* CH<sub>3</sub>C(C)CH_ad on N-term. ε-TaN(10-11): rev-vdW-DF2 shortest C-Ta distance (adsorbate C, surface Ta) 2.20 Å, shortest C-N distance (adsorbate C, surface N) 1.42 Å, longest C–C bond in the adsorbed species 1.51 Å, d<sub>max</sub>(C-H) within the adsorbate 1.10 Å